Computed values

Compound	Functional	Result
one adsorbed Bi atom on an Ta(110) substrate	r2SCAN+rVV10	distance to the nearest Ta atom (at the easiest hop's saddle) 2.85 Å; height above the clean surface's outermost atom (at the easiest hop's saddle) 2.34 Å; Bader charge (at the easiest hop's saddle) -0.48 e; magnitude of its Hirshfeld spin moment (at the easiest hop's saddle) 0.00 μB
individual Hf adatom on the bare Ta-terminated (0001) face of θ-phase TaN	rev-vdW-DF2	distance to the nearest Ta atom (at its lowest site) 2.79 Å; height above the clean surface's outermost atom (at its lowest site) 2.15 Å; Bader charge (at its lowest site) 0.29 e; magnitude of its Hirshfeld spin moment (at its lowest site) 0.82 μB